Cd substituting for Au in Au4Cu4Ge in I4/mmm (1 in 12) was studied in PBEsol, where its density of states within about 0.4 eV of the Fermi level equals 0.300 states/eV per atom.
Ga substituting for Pt in Pt2Pd in I4/mmm (1 in 18) was studied in SCAN+rVV10, where its density of states within about 0.4 eV of the Fermi level equals 1.276 states/eV per atom.
La$_6$CuSe$_5$ in C2/m was studied in r²SCAN, where its density of states within about 0.4 eV of the Fermi level equals 0.615 states/eV per atom.
Sr substituting for La in La2Ni2GeAs in P-6m2 (1 in 8) was studied in r²SCAN, where its density of states within about 0.4 eV of the Fermi level equals 0.680 states/eV per atom.
MoPtNi4 in F-43m was studied in HSE06, where its density of states within about 0.4 eV of the Fermi level equals 0.649 states/eV per atom.
$\mathrm{Se_{S}}$ (next to 2 Hf and 1 Zr) in HfZr$_2$S$_3$Te$_3$ in P1 (1 in 12) was studied in rVV10, where its density of states within about 0.4 eV of the Fermi level equals 0.226 states/eV per atom.
Within LDA, $\mathrm{Sn_{Te}}^{0}$ (site 2 of 2) in ordered SnS$_{0.75}$Se$_{0.75}$Te$_{0.5}$ in Pm (24-atom cell) is found to have a density of states within about 0.4 eV of the Fermi level of 0.247 states/eV per atom.
Within HSE06, $\mathrm{Pb_{Ga}}$ in URhGa in P$\bar{6}$2m (11.1% Pb) is found to have a density of states within about 0.4 eV of the Fermi level of 0.476 states/eV per atom, a spin polarisation near the Fermi level of 2.59 %, a net spin moment of the cell of 20.19 μB and a largest spin moment on one atom of 2.008 μB.
$\mathrm{V_{Zn}}^{0}$ (site 3 of 4) in Mg$_3$ScZn$_8$ in P3m1 (36-atom cell) was studied in HSE06, where its density of states within about 0.4 eV of the Fermi level equals 0.295 states/eV per atom.
BaNi$_2$Ge in R$\bar{3}$m was studied in r²SCAN, where its density of states within about 0.4 eV of the Fermi level equals 0.650 states/eV per atom.
MgPt$_2$Al in I4/mmm was studied in r²SCAN, where its density of states within about 0.4 eV of the Fermi level equals 0.276 states/eV per atom.
Within TPSS, a neutral Ta vacancy (site 1 of 2) in TaSi2C3 in Cm (36-atom cell) is found to have a density of states within about 0.4 eV of the Fermi level of 0.186 states/eV per atom.
W$_3$Ge in Pm$\bar{3}$n was studied in r²SCAN, where its density of states within about 0.4 eV of the Fermi level equals 0.438 states/eV per atom.
$\mathrm{Nb_{V}}$ (13-fold site) in V$_2$P in Pnma (12.5% Nb) was studied in r2SCAN-L, where its density of states within about 0.4 eV of the Fermi level equals 0.782 states/eV per atom.
Within HSE06, $\mathrm{Ga_{Co}}$ in CoAl$_{11}$ in P$\bar{3}$m1 (1 in 4) is found to have a density of states within about 0.4 eV of the Fermi level of 0.356 states/eV per atom, a spin polarisation near the Fermi level of 0.36 % and a largest spin moment on one atom of 1.386 μB.
Within HSE06, $\mathrm{Zn_{Ni}}$ in CoNi$_2$Sn$_4$ in R$\bar{3}$m (1 in 8) is found to have a density of states within about 0.4 eV of the Fermi level of 0.359 states/eV per atom.
$\mathrm{Zn_{Sn}}$ in ordered Sr$_{0.5}$Ca$_{0.5}$Ni$_2$Sn in P$\bar{6}$m2 (12.5% Zn) was studied in HSE06, where its density of states within about 0.4 eV of the Fermi level equals 0.466 states/eV per atom.
HfZr4In in P2/m was studied in WC, where its density of states within about 0.4 eV of the Fermi level equals 1.182 states/eV per atom.
$\mathrm{Sb_{Nb}}$ in NbMoSeTe$_3$ in P3m1 (1 in 4) was studied in r2SCAN+rVV10 (remark: doubtful), where its density of states within about 0.4 eV of the Fermi level equals 0.318 states/eV per atom, its net spin moment of the cell equals 0.000 μB and its largest spin moment on one atom equals 0.000 μB.
$\mathrm{Mg_{Al}}^{0}$ (site 2 of 3) in Ca$_2$MgAu$_3$Al$_4$ in P$\bar{4}$m2 (30-atom cell) was studied in v2-sregTM, where its density of states within about 0.4 eV of the Fermi level equals 0.492 states/eV per atom.
Mg11PbNb4Ir16 in I4/mmm was studied in mBEEF, where its density of states within about 0.4 eV of the Fermi level equals 0.192 states/eV per atom.
Ta7W5 in Cmmm was studied in HSE06, where its density of states within about 0.4 eV of the Fermi level equals 0.677 states/eV per atom.
MoRh6Ga in P4/mmm was studied in OFR2, where its density of states within about 0.4 eV of the Fermi level equals 0.719 states/eV per atom.
Within r²SCAN, a neutral Pt vacancy (next to 4 Au, 4 Pt and 4 Zn) in Pt3AuZn2 in P4/mmm (24-atom cell) is found to have a density of states within about 0.4 eV of the Fermi level of 0.303 states/eV per atom.